{"formula": "a free-standing (110) film of 4 cation layers cut from non-polar orthorhombic (Pbcn) HfO2", "case": "indexed on a 4.9 × 5.7 × 5.2 Å cell, with 3 H2O taken up on each face per 39 Å² cell", "xc": "one-shot HSE06 on r2SCAN+rVV10 orbitals and geometries", "remark": "not checked against measurements; some molecules are loosely bound and turn easily; sensitive to the arrangement of H", "change in ionisation energy from the bare film (from the bulk band edge, mean of both faces) [eV]": 0.38}